Simulation summary

With DFT (r2SCAN), we obtain for rhombohedral B2BiGaO6 [R-3c] a mean atomic volume of 10.6 Å³ per atom.